DFT results

The N_i[0] defect in C5HfTa5 [C2/m] (33-atom cell, from the pure elements) was studied in DFT (PBEsol), where its formation energy E_f equals -1.8 eV.
As2Cu2LaSr (11-20) [P-3m1] (4.2 Å film) was studied in r2SCAN+SOC (remark: doubtful: it includes the strain energy of another functional's geometry), where its surface formation energy equals 1.1 J m⁻².
Within DFT (PBEsol), the Lu_Ba defect in cubic BaFeO3 (1 in 8) is found to have a substitution energy of -1.7 eV.
Within mBEEF, a (110) surface slab of Mg2MnS6Sc2 (about 10 Å thick (on the ordered crystal's own axes)) is found to have a theoretical bandgap energy of 1.5 eV.
The V_W[0] defect in K3S4W [I-43m] (32-atom cell) was studied in hybrid DFT (HSE06) (remark: doubtful: the average over energy may be far from the value at the Fermi level itself, and can even change the other way), where its average DOS within approximately ±0.4 eV of the Fermi level equals 0.271 states/eV per atom.
Within DFT (LDA), Cl substituting for O (4-fold site) in Mg2BiAsO6 [Cmcm] (1 in 24) (remark: doubtful) is found to have a total spin moment ms of the cell of 0.002 μ_B and a highest spin magnetic moment among all atomic sites of 0.000 μ_B.
Within DFT (r2SCAN), Al4CuRu3 [P4/mmm] is found to have a unit cell dimension a of 4.192 angstrom and a unit-cell parameter c of 5.994 angstrom.
Within DFT (r2SCAN), potassium-site rubidium in KIO3 [No. 161] (1 in every 6 substituted) is found to have a unit cell dimension a of 6.313 angstrom, a unit-cell parameter c of 15.61 angstrom, an average distance from the impurity site to the 6 nearest atoms of 3.057 angstrom and a relative change in mean atomic volume of 1.021 %.
Mo3N2 [R-3m] was studied in DFT (PBEsol), where its average DOS within approximately ±0.4 eV of the Fermi level equals 0.533 states/eV per atom.
Within DFT (PBEsol), the V_Au[0] defect (4-fold site) in Au2Ge2La [P4/nmm] (30-atom cell) is found to have an average DOS within approximately ±0.4 eV of the Fermi level of 0.403 states/eV per atom.
Within hybrid DFT (HSE06), Cu8Ga2GdSc [P-4m2] is found to have a highest spin magnetic moment among all atomic sites of 6.907 μ_B.
CoFe4 (010) [Fmmm] (4.0 Å film) was studied in SevenNet-l3i5 (machine-learned potential), where its surface formation energy equals 1.4 J m⁻².
Within r2SCAN+rVV10, S3Se2Te3Zn8 [Pm] is found to have a theoretical largest energy gap near the Fermi level of 1.352 eV and a theoretical electronic gap between occupied and empty levels of 1.352 eV.
Within DFT (r2SCAN), the (001) surface of NbPt2Pd6 [C2/m] (11.8 Å film) is found to have a work function φ of 4.9 eV.
AsGaInN [Pmm2] was studied in vdW-DF-cx, where its average DOS within approximately ±0.4 eV of the Fermi level equals 0.173 states/eV per atom.
Within DFT (r2SCAN), AlC2Fe2GaLa4 [I4/mmm] is found to have a formation energy of -0.2 eV per atom.
The Ca_Zn[0] defect in Ca2O3Zn [Immm] (30-atom cell, from the pure elements) was studied in SevenNet-l3i5 (machine-learned potential), where its formation energy E_f equals -3.4 eV.
Within rVV10, a neutral Cu interstitial in Pt5SSe4Te5 [P3m1] (45-atom cell) is found to have an average DOS within approximately ±0.4 eV of the Fermi level of 0.418 states/eV per atom.
B2MoNb2W [Pm] was studied in DFT (r2SCAN), where its theoretical density equals 10.45 g/cc, its average nearest-neighbour interatomic distance equals 2.262 angstrom, its average distance from Mo to its 9 nearest neighbors equals 2.747 angstrom and its average distance from W to its 9 nearest neighbors equals 2.750 angstrom.
The Y_Sc defect (12-fold site) in CSc4Se3 [Cmmm] (1 in 16) was studied in DFT (LDA), where its average DOS within approximately ±0.4 eV of the Fermi level equals 0.371 states/eV per atom.
Within DFT (LDA), CsCl-type CoSi [Pm-3m] is found to have an average DOS within approximately ±0.4 eV of the Fermi level of 0.813 states/eV per atom, a spin polarisation of the electronic states near the Fermi level of -13.08 % and a highest spin magnetic moment among all atomic sites of 0.246 μ_B.
TiSn3S6Se2 [R-3m] was studied in HLE17, where its lowest photon energy hν with α ≥ 10 μm⁻¹ equals 1.307 eV, its reflectivity at 589 nm equals 29.78 %, its n at 589 nm equals 3.050, its optical constant k at λ = 589 nm equals 0.986, its n at 193 nm equals 1.931 and its optical constant k at λ = 193 nm equals 2.209.
AuInSb [F-43m] was studied in DFT (PBEsol), where its average DOS within approximately ±0.4 eV of the Fermi level equals 0.518 states/eV per atom.
Within DFT (PBEsol), the V_Ac[0] defect in a sheet of AcIPt (24-atom cell, from the pure elements) is found to have a formation energy E_f of 3.9 eV.